Calculated properties

trigonal AlGa3In2N6 (space group P3m1, No. 156), +1.6% biaxial strain in the (11-20) plane, other dimensions held; PBE; hole mass (harmonic mean over directions): 0.292 m_e; energy relative to the unstrained cell: 7.161 meV/atom; mean in-plane stress, positive in tension: 5.532 GPa